diamond cubic Si in Fd-3m, No. 227, Re_Si, charge 0, spin 1/2, about D2d symmetry, nucleus: Si with 3 Si at 2.36 to 2.37 Å and 1 Re at 2.37 Å, 2.37 Å from the atom with the most spin, mean of 4 alike
functional: r2SCAN on HSE06 geometries
remark: a mean over unlike nuclei or directions; the isotropic part lacks core polarization
isotropic hyperfine interaction with the ²⁹Si nucleus: 30.6 MHz
anisotropic ²⁹Si hyperfine constant b (A∥ = a + 2b): 0.62 MHz